Simulation summary

r2SCAN run on GaAsO4 (Cmmm, orthorhombic), at the lattice parameters of AlAsO4 finished: lowest optical phonon at the zone centre (negative if imaginary) = 101.0 cm⁻¹, mean electronic relative permittivity = 3.938, long-wavelength refractive index (mean over directions) = 1.984
r²SCAN+SOC run on Rh2PtCuAl4 (C222) finished: calculated band gap = 0.00 eV
SevenNet-0 (machine-learned potential) run on Ga2In2AsSb3 (Pmm2, orthorhombic) finished: bulk modulus = 40 GPa
HSE06 run on MgCaBa (I4mm, tetragonal), under biaxial strain of +2% in the (110) plane (remark: without LO-TO splitting) finished: top optical phonon = 177 cm⁻¹